Simulation summary

Within r2SCAN+rVV10, gaseous GaF2(C2H5) is found to have an E_dim per dimer (negative = bound) of -1.93 eV.